DFT results

Task: estimate the PBEsol+DMFT result for V<sub>3</sub>B<sub>4</sub> (Immm, no. 71).
Answer: long-time d-shell moment in the paramagnet (maximum over sites) 0.122 μ_B, largest unscreened (instantaneous) d-shell local moment 1.763 μ_B and quasiparticle mass renormalization 1.181

Task: estimate the PBEsol result for the (010) facet of BeGeN<sub>2</sub> (Pna2<sub>1</sub>, no. 33) (film thickness 14.8 Å).
Answer: specific surface energy 2.09 J/m²

Task: estimate the r2SCAN result for a zinc dopant on a cadmium site (site 3 of 3) in Cd<sub>3</sub>AsI<sub>3</sub> (Pm, no. 6) (on 1 of 12 sublattice sites).
Answer: unit-cell parameter a 7.435 Å, unit-cell edge length b 4.496 Å, unit cell dimension c 7.809 Å, average distance from the dopant site to its 2 nearest neighbors 2.391 Å and volume change per atom -2.118 %

Q: What does r2SCAN give for Se substituting for I in Li3ClI2 (Imm2) (1 in 10)?
A: The cell spin magnetic moment is 1 μ_B and the maximum atom-resolved spin moment is 0.539 μ_B.

Q: What does optB88-vdW give for a 2D sheet of bismuth(III) bromide (P2<sub>1</sub>/c, no. 14) (2L)?
A: The IP is 7.42 eV.

Q: What does PBEsol give for BaMoF6 (R-3)?
A: The net magnetization is 0.25 μB/atom.

Task: estimate the r2SCAN result for the (001) facet of Ti<sub>5</sub>Co<sub>6</sub>Ni (Immm, no. 71) (film thickness 17.8 Å).
Answer: WF 4.45 eV

Task: estimate the r2SCAN+SOC result for the (001) surface of SrGa2Al (Pnma) (5.7 Å film) (remark: doubtful).
Answer: WF 3.41 eV